Calculated properties

The (11-23) surface of Ti3N [R-3c] (ending in half a plane of N over 2 Ti) was studied in r²SCAN, where its surface relaxation Δz of the outer N atoms (relative to the slab center, outward positive) equals -0.78 Å.